| Compound | Symmetry | Theory | Bulk modulus K calculated within the RPA [GPa] |
|---|---|---|---|
| Zr2PbO2 | No. 139 | the RPA on the bulk modulus (on r²SCAN's orbitals) | 136 |